## GaAuLi2 (F-43m), r2SCAN structure
r2SCAN + Boltzmann transport with a constant mean free path results
remark: this method missed its lab check
ordinary R_H at 295 K (low-field limit, negative if electron-like): 0.543 ×10⁻¹⁰ m³/C

## GeNb3S6 (P63/mcm), r2SCAN structure
r2SCAN + spin-orbit coupling + Boltzmann transport with a constant relaxation time results
remark: the same calculation in r2SCAN missed its lab check on Hall coefficients for a constant mean free path; so anisotropic that a polycrystal's value can lie far from the mean
ordinary R_H at 295 K (H ∥ a, low-field limit, negative if electron-like): 7.78 ×10⁻¹⁰ m³/C
normal Hall coefficient at 295 K in a weak magnetic field parallel to c (negative for n-type conduction): 13.0 ×10⁻¹⁰ m³/C
orientationally averaged weak-field ordinary Hall coefficient at 295 K: 9.50 ×10⁻¹⁰ m³/C

## Zn5Y (P6/mmm), r2SCAN structure
PBEsol + Boltzmann transport with a constant mean free path results
remark: the same calculation in r2SCAN missed its lab check
ordinary R_H at 295 K (H ∥ a, low-field limit, negative if electron-like): 2.01 ×10⁻¹⁰ m³/C
normal Hall coefficient at 295 K in a weak magnetic field parallel to c (negative for n-type conduction): 2.49 ×10⁻¹⁰ m³/C
orientationally averaged weak-field ordinary Hall coefficient at 295 K: 2.17 ×10⁻¹⁰ m³/C

## PtPb4 (P4/nbm), r2SCAN structure
LAK + Boltzmann transport with a constant mean free path results
remark: the same calculation in r2SCAN missed its lab check; the mean Hall coefficient's sign depends on the scattering that is assumed
ordinary R_H at 295 K (H ∥ a, low-field limit, negative if electron-like): -2.46 ×10⁻¹⁰ m³/C
normal Hall coefficient at 295 K in a weak magnetic field parallel to c (negative for n-type conduction): -4.58 ×10⁻¹⁰ m³/C
orientationally averaged weak-field ordinary Hall coefficient at 295 K: -3.17 ×10⁻¹⁰ m³/C

## Nb3AsTe3 (P63/m), r2SCAN structure
r2SCAN + Boltzmann transport with a constant relaxation time results
remark: this method missed its lab check on Hall coefficients for a constant mean free path; so anisotropic that a polycrystal's value can lie far from the mean
ordinary R_H at 295 K (H ∥ a, low-field limit, negative if electron-like): -23.9 ×10⁻¹⁰ m³/C
normal Hall coefficient at 295 K in a weak magnetic field parallel to c (negative for n-type conduction): -26.4 ×10⁻¹⁰ m³/C
orientationally averaged weak-field ordinary Hall coefficient at 295 K: -24.7 ×10⁻¹⁰ m³/C

## Be12Co (I4/mmm), r2SCAN structure
r2SCAN + Boltzmann transport with a constant mean free path results
remark: this method missed its lab check
ordinary R_H at 295 K (H ∥ a, low-field limit, negative if electron-like): 5.02 ×10⁻¹⁰ m³/C
normal Hall coefficient at 295 K in a weak magnetic field parallel to c (negative for n-type conduction): -4.37 ×10⁻¹⁰ m³/C
orientationally averaged weak-field ordinary Hall coefficient at 295 K: 1.89 ×10⁻¹⁰ m³/C

## L12 InPt3
r2SCAN + Boltzmann transport with electron-phonon scattering results
remark: this method missed its lab check on Hall coefficients for a constant mean free path
ordinary R_H at 295 K (low-field limit, negative if electron-like): 3.72 ×10⁻¹⁰ m³/C
phonon-limited Hall mobility μ_H at 295 K: 17 cm² V⁻¹ s⁻¹

## Lu6Ni2Ga (Immm), r2SCAN structure, axes a < b < c
PBEsol + Boltzmann transport with a constant relaxation time results
remark: the same calculation in r2SCAN missed its lab check on Hall coefficients for a constant mean free path; a component's sign depends on the scattering that is assumed
ordinary R_H at 295 K (H ∥ a, low-field limit, negative if electron-like): -1.97 ×10⁻¹⁰ m³/C
ordinary R_H at 295 K (H ∥ b, low-field limit, negative if electron-like): 14.5 ×10⁻¹⁰ m³/C
normal Hall coefficient at 295 K in a weak magnetic field parallel to c (negative for n-type conduction): 6.52 ×10⁻¹⁰ m³/C
orientationally averaged weak-field ordinary Hall coefficient at 295 K: 6.36 ×10⁻¹⁰ m³/C

## RuY3 (Pnma), r2SCAN structure, axes c < a < b
PBEsol + Boltzmann transport with a constant mean free path results
remark: the same calculation in r2SCAN missed its lab check
ordinary R_H at 295 K (H ∥ a, low-field limit, negative if electron-like): -4.35 ×10⁻¹⁰ m³/C
ordinary R_H at 295 K (H ∥ b, low-field limit, negative if electron-like): -8.20 ×10⁻¹⁰ m³/C
normal Hall coefficient at 295 K in a weak magnetic field parallel to c (negative for n-type conduction): 2.94 ×10⁻¹⁰ m³/C
orientationally averaged weak-field ordinary Hall coefficient at 295 K: -3.20 ×10⁻¹⁰ m³/C

## RhTiSi (Pnma), r2SCAN structure, axes b < a < c
r2SCAN + spin-orbit coupling + Boltzmann transport with a constant relaxation time results
remark: the same calculation in r2SCAN missed its lab check on Hall coefficients for a constant mean free path; a component's sign depends on the scattering that is assumed
ordinary R_H at 295 K (H ∥ a, low-field limit, negative if electron-like): 0.277 ×10⁻¹⁰ m³/C
ordinary R_H at 295 K (H ∥ b, low-field limit, negative if electron-like): 2.48 ×10⁻¹⁰ m³/C
normal Hall coefficient at 295 K in a weak magnetic field parallel to c (negative for n-type conduction): 0.872 ×10⁻¹⁰ m³/C
orientationally averaged weak-field ordinary Hall coefficient at 295 K: 1.21 ×10⁻¹⁰ m³/C

## YAu2Si2 (I4/mmm), r2SCAN structure
r2SCAN + Boltzmann transport with a constant mean free path results
remark: this method missed its lab check
ordinary R_H at 295 K (H ∥ a, low-field limit, negative if electron-like): 4.02 ×10⁻¹⁰ m³/C
normal Hall coefficient at 295 K in a weak magnetic field parallel to c (negative for n-type conduction): 2.58 ×10⁻¹⁰ m³/C
orientationally averaged weak-field ordinary Hall coefficient at 295 K: 3.54 ×10⁻¹⁰ m³/C

## YRe2 (P63/mmc), r2SCAN structure
r2SCAN + spin-orbit coupling + Boltzmann transport with a constant mean free path results
remark: the same calculation in r2SCAN missed its lab check; the mean Hall coefficient's sign depends on the scattering that is assumed
ordinary R_H at 295 K (H ∥ a, low-field limit, negative if electron-like): 0.163 ×10⁻¹⁰ m³/C
normal Hall coefficient at 295 K in a weak magnetic field parallel to c (negative for n-type conduction): 0.971 ×10⁻¹⁰ m³/C
orientationally averaged weak-field ordinary Hall coefficient at 295 K: 0.432 ×10⁻¹⁰ m³/C